DFT results

At the r2SCAN+rVV10 level, Si2Te (Cmcm) shows a shear modulus G of 22 GPa and a Young's modulus E of 55 GPa.

According to r2SCAN, Ba3Al2P4 (Pnma) has a shear modulus G of 26 GPa and a Young's modulus E of 65 GPa.

At the r2SCAN+rVV10 level, GdAsTe (Pnma) shows a shear modulus G of 47 GPa and a Young's modulus E of 116 GPa.

According to PBEsol, CrTi15N16 (Im-3m) has a shear modulus G of 199 GPa and a Young's modulus E of 488 GPa.

According to r2SCAN+rVV10, CuSbTe (C2/m) has a shear modulus G of 20 GPa and a Young's modulus E of 52 GPa.

According to r2SCAN+rVV10, Pb2BiAsTe2 (C2/c) has a shear modulus G of 31 GPa and a Young's modulus E of 76 GPa.

According to r2SCAN, FeCo6 (C2/m) has a shear modulus G of 110 GPa and a Young's modulus E of 279 GPa.

At the r2SCAN level, Zr2Cu2Al (Cmmm) shows a shear modulus G of 48 GPa and a Young's modulus E of 128 GPa.